Computed values

| Crystal | Symmetry | Theory | Bulk elastic modulus [GPa] |
|---|---|---|---|
| NaAs | P4/mmm | PET-OMat-S (machine-learned potential) | 46 |
| TiTaC2 | P4/mmm | GGA-PBE | 291 |
| In3PAs2 | I-4m2 | LDA | 63 |
| InGaAlAs3 | P3m1 | GFN1-xTB (tight binding) | 61 |